crystal; symmetry; functional; total magnetic moment per atom [μB/atom]
CaIn2S4; Cccm, no. 66; DFT (r2SCAN); 0.00